DFT results

[r2SCAN] amorphous InGaZnO4 of low density (4.75 g/cm³), Ga atom (bonded to 4 O; 2.93 Å from the defect) at an O vacancy (charge +2; the missing O was bonded to 2 Ga and 1 Zn; nearest metals Ga at 2.5 Å, Ga at 2.9 Å, Zn at 3.0 Å, Ga at 3.6 Å and In at 3.8 Å) (remark: such values missed their lab check; a learned potential made the glass): nuclear quadrupole coupling constant C_Q of ⁷¹Ga = 20.3 MHz, electric field gradient asymmetry parameter = 0.30